DFT results

Task: estimate the r2SCAN+rVV10 result for Al₄C₃ (0001) [R3̄m]/CaI₂ (0001) [P3̄m1].
Answer: work of separation 0.236 J/m², shortest distance across 3.50 Å and interface dipole 0.184 eV

Q: What does r2SCAN+rVV10 give for Fm-3m Al(111) on Cmcm TaB(111)?
A: The work of separation is 3.25 J/m², the shortest distance across is 2.18 Å and the contact potential is -0.266 eV.

Task: estimate the r2SCAN+rVV10 result for Nb (110) [Im3̄m]/Cs₂S₃ (110) [Cmc2₁] (remark: this method failed a lab check: work of separation).
Answer: work of separation 1.19 J/m²

Q: What does r2SCAN+rVV10 give for NaInSe₂ (011̄2) [R3̄m]/Cu₂ZnSnS₄ (001) [I4̄]?
A: The work of separation is 0.651 J/m², the shortest distance across is 2.49 Å and the interface dipole is -0.350 eV.